transition-state theory on optB88-vdW//r2SCAN+rVV10 run on amorphous Si3N4 with 4.3 NH2 and 4.3 NH per nm², reaction Ru(PhEt)(Et-chd) → Ru(PhEt)* + Et-chd (Ru(PhEt)(Et-chd) = (1-ethyl-1,4-cyclohexadiene)(ethylbenzene)ruthenium) at a full inhibitor layer of acetylacetone (enol) (bound by Hacac + NH2* → C5H7O2* + NH3; 3.4 per nm²), less one molecule per cell,, 1.16 nm² cell, gas at 10 Pa (remark: not checked against measurements; from a constrained structure, not a true saddle; its edge-sharing tetrahedra may be unusually reactive; one patch of a glass that a learned potential made; the slab has a lower form; with estimated vibrations) finished: log10 of the rate constant of the reaction from the adsorbed state in s⁻¹ (250 °C) = 6.7
transition-state theory on optB88-vdW//r2SCAN+rVV10 run on amorphous Al2O3 surface with an OH density of 7.2 nm⁻², reaction Mo(CO)6 → Mo(CO)5* + CO at a full inhibitor layer of butyltrihydroxysilane (bound by Si(nBu)(OH)3 + OH* → SiC4H11O3* + H2O; 3.6 per nm²), less one molecule per cell,, 1.11 nm² supercell, gas pressure 10 Pa (remark: not checked against measurements; one patch of a glass that a learned potential made; the slab has a lower form; with estimated vibrations) finished: log10 of the rate constant of the reaction from the adsorbed state in s⁻¹ (250 °C) = -9.6
transition-state theory on ωB97M-V//r2SCAN+rVV10 run on methylated a-SiO2 (SiOCH model) with 2.8 Si-CH3 and 1.4 OH per nm², reaction O-H* + Ru(EtCp)2 → O-Ru(EtCp)* + EtCpH (Ru(EtCp)2 = bis(ethylcyclopentadienyl)ruthenium) at a full inhibitor layer of butylphosphonic acid (bound by BuPO3H2 + OH* → PC4H10O3* + H2O; 0.7 per nm²), 1.45 nm² supercell, gas pressure 10 Pa (remark: not checked against measurements; one patch of a glass that a learned potential made; the slab may have a lower form; with estimated vibrations) finished: log10 of the rate constant of the reaction from the adsorbed state in s⁻¹ (250 °C) = -14.2
transition-state theory on optB88-vdW//r2SCAN+rVV10 run on clean Ru(0001) surface, reaction HfCp(NMe2)3 → C11H22HfN3* + H* (by C-H scission; HfCp(NMe2)3 = (cyclopentadienyl)tris(dimethylamido)hafnium) at a full inhibitor layer of acetylacetone (enol) (bound by Hacac → C5H7O2* + ½ H2; 2.5 per nm²), 1.57 nm² supercell, gas pressure 10 Pa (remark: not checked against measurements; the inhibitors move aside, over an unknown barrier; with estimated vibrations) finished: log10 of the rate constant of the reaction from the adsorbed state in s⁻¹ (250 °C) = -2.8